Calculations on IrF$_{6}$ adsorbed on Ir(111) already carrying 11.6 Al adatoms per square nanometre (slab cell with a surface area of 1.03 nm²) with rev-vdW-DF2 (remark: the surface itself rearranges; an adsorbed state may be short-lived; it may split as it lands; the search may have missed a lower arrangement of the layer) yield a shortest interfacial Ir–Al bond, adsorbate Ir to surface Al of 2.84 Å, a shortest interfacial F–Al bond, adsorbate F to surface Al of 1.73 Å and a largest Ir-F bond length inside the adsorbate of 2.22 Å.